With PBEsol, we obtain for the (11-20) surface of ordered TlCl0.5Br0.5 (space group #166) (6.8 Å thin film) an electron affinity of 3.5 eV.

Calculations on the (11-20) surface of ordered Mg0.5Zn0.5S0.5Se0.5 (space group #156) (6.1 Å thin film) with HSEsol yield an electron affinity of 3.1 eV.